DFT results

compound & space group & case & theory & remark & result \\
\hline
InP & F-43m & ordered alloy with Ga on 1 of 8 In sites, neutral In7GaP8 cell of symmetry F-43m, in tension along [111], other stresses relaxed & r²SCAN & - & true stress at 13.8% tensile strain 11.9 GPa; true stress at 15% tensile strain 11.7 GPa; true stress at 17.5% tensile strain 11.4 GPa \\
oxygen vacancy (V_O) in amorphous indium gallium tin oxide with In:Ga:Sn = 1:1:1 & - & averaged over sites & HSE06 + transition-state theory with r2SCAN prefactors & a learned potential made the glass; not checked against measurements & base-10 logarithm of the transition-state-theory rate (per second) for the lowest-barrier vacancy hop, q = +2, 100 °C 2.5; base-10 logarithm of the transition-state-theory rate (per second) for the lowest-barrier vacancy hop, q = +2, 250 °C 5.5; base-10 logarithm of the transition-state-theory rate (per second) for the lowest-barrier vacancy hop, q = +2, 400 °C 7.2 \\